DFT results

r2SCAN with semicore states run on amorphous InGaZnO4 (a-InGaZnO4), O atom (bonded to 1 In, 1 Ga and 1 Zn at 1.84 to 2.02 Å), pristine, quenched model 2 (remark: such values missed their lab check; a learned potential made the glass) finished: ¹⁷O NMR quadrupolar coupling parameter C_Q = 5.35 MHz